Calculated properties

Task: estimate the r2SCAN ΔSCF on r2SCAN+rVV10 geometries result for a surface Ru atom (bonded to 9 Ru, and to O of the adsorbate; 0.1 Å above the adsorbate-free surface's top heavy atom; one of 2 alike) beside intact adsorbed (3-aminopropyl)triethoxysilane on adsorbate-free Ru(0001) (0.63 nm⁻² coverage) (remark: its lab check passed, but had no case like this).
Answer: binding energy of the Ru 3d5/2 photoemission line (zero at the Fermi level, calibrated using one measured line) 279.75 eV, ruthenium 3d5/2 core-electron binding energy shift (ΔCEBE) from the same level in the substrate -0.25 eV, Ru 3d5/2 CLS in the initial-state approximation, relative to the substrate peak -0.18 eV and relaxation contribution to the Ru 3d5/2 chemical shift with respect to the substrate peak -0.07 eV